Formula & Space group & Method & Electron mass (at 16° from [101]) [m_e] & Electron mass (at 15° from [10−1]) [m_e] & Electron mass (along b) [m_e] \\
\hline
monoclinic PbBOF₃ & #14 & r²SCAN+rVV10 & 0.75 & 0.87 & 1.4 \\